Calculated properties

Calculations on KErTe2(10-14) [R-3m] deposited on Si2CN4(100) [Aea2] with r2SCAN+rVV10 with HSE06 band edges (remark: 4f levels left out) yield a valence offset (film less substrate) of 2.31 eV and a conduction offset (film less substrate) of -1.81 eV.
With r2SCAN+rVV10 with HSE06 band edges, we obtain for BaBr2(001) [Pnma] deposited on WS2(0001) [P63/mmc] a valence offset (film less substrate) of -0.865 eV and a conduction offset (film less substrate) of 2.82 eV.
With r2SCAN+rVV10 with HSE06 band edges, we obtain for KTaO3(100) [Pm-3m] deposited on InGaN2(100) [Pmc21] [wurtzite (11-20)] a valence offset (film less substrate) of -2.52 eV and a conduction offset (film less substrate) of -0.689 eV.
Calculations on TlInS2(0001) [P63/mmc] deposited on ZnO(0001)A [P63mc] with r2SCAN+rVV10 with HSE06 band edges yield a valence offset (film less substrate) of 2.41 eV and a conduction offset (film less substrate) of 0.674 eV.
With r2SCAN+rVV10 with HSE06 band edges, we obtain for ZnTe(110) [F-43m] deposited on K2Se3(100) [Cmc21] a valence offset (film less substrate) of 1.00 eV and a conduction offset (film less substrate) of 1.55 eV.
With r2SCAN+rVV10 with HSE06 band edges, we obtain for GaP(110) [F-43m] deposited on SnO2(110) [P42/mnm] a valence offset (film less substrate) of 2.48 eV and a conduction offset (film less substrate) of 1.84 eV.
With r2SCAN+rVV10 with HSE06 band edges, we obtain for WSe2(0001) [P63/mmc] deposited on Ba5Ta4O15(0001) [P-3m1] a valence offset (film less substrate) of 0.981 eV and a conduction offset (film less substrate) of -1.95 eV.
Calculations on I41/a NbO2(100) on Pna21 BeSiN2(100) with r2SCAN+rVV10 with HSE06 band edges yield a valence offset (film less substrate) of 1.57 eV and a conduction offset (film less substrate) of -3.42 eV.
Calculations on SrNb2O6(010) [P21/c] deposited on Sb2S3(100) [Pnma] with r2SCAN+rVV10 with HSE06 band edges yield a valence offset (film less substrate) of -2.17 eV and a conduction offset (film less substrate) of 0.558 eV.
With r2SCAN+rVV10 with HSE06 band edges, we obtain for SiGe(110) [F-43m] deposited on CuInS2(110) [I-42d] a valence offset (film less substrate) of 0.924 eV and a conduction offset (film less substrate) of 0.744 eV.
Calculations on CaSe(100) [Fm-3m] deposited on YNiBi(100) [F-43m] with r2SCAN+rVV10 with HSE06 band edges yield a valence offset (film less substrate) of -2.30 eV and a conduction offset (film less substrate) of 0.325 eV.
With r2SCAN+rVV10 with HSE06 band edges, we obtain for AlAs(110) [F-43m] deposited on HfS2(0001) [P-3m1] a valence offset (film less substrate) of 0.928 eV and a conduction offset (film less substrate) of 1.06 eV.
With r2SCAN+rVV10 with HSE06 band edges, we obtain for BeS(110) [F-43m] deposited on SrZrO3(001) [Pnma] a valence offset (film less substrate) of 2.60 eV and a conduction offset (film less substrate) of 1.37 eV.
With r2SCAN+rVV10 with HSE06 band edges, we obtain for Rb2HgO2(001) [I4/mmm] deposited on HfGeTe4(010) [Cmc21] a valence offset (film less substrate) of -0.141 eV and a conduction offset (film less substrate) of 2.60 eV.
Calculations on KrF2(101) [I4/mmm] deposited on HfO2(100) [Pca21] with r2SCAN+rVV10 with HSE06 band edges yield a valence offset (film less substrate) of -2.16 eV and a conduction offset (film less substrate) of -3.55 eV.
With r2SCAN+rVV10 with HSE06 band edges, we obtain for R-3m TlBiTe2(11-20) on Fd-3m Si(110), fit 4 a valence offset (film less substrate) of -0.0725 eV and a conduction offset (film less substrate) of -0.992 eV.
Calculations on RuSi(100) [P213] deposited on Ca4P2O(001) [I4/mmm] with r2SCAN+rVV10 with HSE06 band edges yield a valence offset (film less substrate) of 0.770 eV and a conduction offset (film less substrate) of -0.570 eV.
With r2SCAN+rVV10 with HSE06 band edges, we obtain for ZnSnAs2(110) [I-42d] deposited on Cs2PtCl6(110) [Fm-3m] a valence offset (film less substrate) of 2.07 eV and a conduction offset (film less substrate) of -0.445 eV.
With r2SCAN+rVV10 with HSE06 band edges, we obtain for Ba3GeO(010) [Pnma] deposited on CaTiO3(010) [Pnma] a valence offset (film less substrate) of 3.67 eV and a conduction offset (film less substrate) of 0.324 eV.
Calculations on LaN(100) [Fm-3m] deposited on GaN(11-20) [P63mc] with r2SCAN+rVV10 with HSE06 band edges yield a valence offset (film less substrate) of 0.309 eV and a conduction offset (film less substrate) of -2.25 eV.
Calculations on SiO2(101) [P41212] deposited on Zn2PN3(100) [Cmc21] with r2SCAN+rVV10 with HSE06 band edges yield a valence offset (film less substrate) of -2.18 eV and a conduction offset (film less substrate) of 1.16 eV.
With r2SCAN+rVV10 with HSE06 band edges, we obtain for Fm-3m SrS(100) on P21/m ZrS3(001) a valence offset (film less substrate) of 1.10 eV and a conduction offset (film less substrate) of 2.55 eV.
Calculations on P212121 BaSiO3(001) on P63mc CdSe(10-10) with r2SCAN+rVV10 with HSE06 band edges yield a valence offset (film less substrate) of -1.30 eV and a conduction offset (film less substrate) of 3.71 eV.
Calculations on BaSb2O6(10-12) [P-31m] deposited on Si(100) [Fd-3m] with r2SCAN+rVV10 with HSE06 band edges yield a valence offset (film less substrate) of -3.76 eV and a conduction offset (film less substrate) of -0.00939 eV.